Calculated properties

| crystal | system | functional | remark | result |
|---|---|---|---|---|
| unpassivated silicon (100) in the p(2×2) tilted-dimer structure | surface Si atom (bonded to H and 3 Si, and to Al of the adsorbate; 0.4 Å below the adsorbate-free surface's top heavy atom) beside intact adsorbed AlHMe2, coverage 0.85 per nm² | r2SCAN ΔSCF on r2SCAN+rVV10 geometries | its lab check passed, but had no case like this; at best metastable, as a reacted form is lower | core-level Si 2p3/2 binding energy (from the vacuum level of the adsorbate-free surface, calibrated to one measured line) 105.16 eV; core-level Si 2p3/2 binding-energy shift (relative to the substrate's own line) 0.91 eV; initial-state part of the Si 2p3/2 shift (relative to the substrate's own line) 0.85 eV; final-state (screening) part of the Si 2p3/2 shift (relative to the substrate's own line) 0.06 eV |
| amorphous SiO₂ after drying, with 1.4 free OH/nm² and exposed, strained Si centers | Si atom (in C6H15O3Si; bonded to 3 O, and to O of the surface) of reacted Si(OEt)4 (split into C6H15O3Si (on O) and C2H5O (on Si)), coverage 0.69 per nm² | HSE06 ΔSCF on r2SCAN+rVV10 geometries | its lab check passed, but had no case like this; one small patch, and a learned potential made the glass; the surface is metastable, as it has a lower form; other products may be lower | core-level Si 2p3/2 binding energy (from the vacuum level of the adsorbate-free surface, calibrated to one measured line) 108.29 eV; core-level Si 2p3/2 binding-energy shift (relative to the substrate's own line) -0.56 eV |